Computed values

When the reaction O-H* + Ru(EtCp)2 → O-Ru(EtCp)* + EtCpH (Ru(EtCp)2 = bis(ethylcyclopentadienyl)ruthenium) at a full inhibitor layer of tris(dimethylamino)(methyl)silane (bound by SiMe(NMe2)3 + H* → SiC5H15N2* + C2H7N; 1.4 per nm²), less one molecule per cell, on amorphous SiO<sub>2</sub> with 4.1×10¹⁴ OH/cm² (1.45 nm² surface unit cell) is calculated with rev-vdW-DF2//r²SCAN+rVV10 (remark: not checked against measurements; one patch of a glass that a learned potential made; the slab has a lower form), the ΔE‡ relative to the separated reactants is 1.04 eV, the barrier height measured from the adsorbed state is 2.11 eV, the final-state energy with products adsorbed, relative to reactants at infinite separation is -0.19 eV and the reaction energy between isolated reactants and isolated products is 1.72 eV.